First-principles data

| compound | space group | functional | result |
|---|---|---|---|
| Tl2InI3 | Immm | HSE06 hybrid DFT | calculated min. direct gap 2.10 eV; calculated band gap including spin-orbit coupling 1.86 eV; calculated smallest direct gap including spin–orbit coupling (SOC) 1.86 eV |
| Y2Mo3Si4 | P21/c | r2SCAN meta-GGA | plasma frequency 1.47 eV; root-mean-square Fermi velocity 2.16 ×10⁵ m/s; figure of merit ρ0λ 54.9 ×10⁻¹⁶ Ω m²; minimum plasma frequency 1.37 eV; maximum plasma frequency 1.56 eV; resistivity scaling figure of merit ρλ for the best axis 49.2 ×10⁻¹⁶ Ω m² |
| monoclinic C17H13N3OS | P2_1/m, no. 11 | r2SCAN+rVV10 | conduction-band effective mass 7.80 m_0 |
| triclinic K7Cu3O8 | P-1, no. 2 | r2SCAN meta-GGA | conduction-band effective mass 6.10 m_0 |
| trigonal TlCrWO6 | P312, no. 149 | r2SCAN+U | magnetization M 0.0 μ_B/atom |
| orthorhombic potassium beryllium phosphate | Pna2_1, no. 33 | r2SCAN meta-GGA | electron density-of-states effective mass 0.56 m_0; conduction band effective density of states Nc at 300 K 1e+19 per cm³; energy separation to the next conduction band 1.48 eV; effective hole mass 3.7 m_0; hole density-of-states effective mass 4.3 m_0; effective DOS Nv (T = 300 K) 2.2e+20 per cm³ |
| cubic Rb2Ge2O3 | I2_13, no. 199 | r2SCAN meta-GGA | conduction-band effective mass 1.20 m_0 |
| Ba2Pd5In3 | Ibam | r2SCAN meta-GGA | plasma frequency 3.02 eV; root-mean-square Fermi velocity 4.29 ×10⁵ m/s; figure of merit ρ0λ 25.4 ×10⁻¹⁶ Ω m²; minimum plasma frequency 2.51 eV; maximum plasma frequency 3.37 eV; resistivity scaling figure of merit ρλ for the best axis 22.3 ×10⁻¹⁶ Ω m² |